DFT results

crystal  space group  case  method  phonon frequency at 50% of cumulative κ_lat (grain size 100 nm) [1/cm]  phonon frequency at 90% of cumulative κ_lat (grain size 100 nm) [1/cm]
Bi2FeO6Y  R3  temperature: 300 K  r²SCAN+U  47  206
Mn11Pd21  P4/mmm  temperature: 600 K  r2SCAN meta-GGA  65  142